{"compound": "BiMgNa", "space_group": "P4/nmm, no. 129", "method": "r2SCAN", "bulk modulus [GPa]": 26}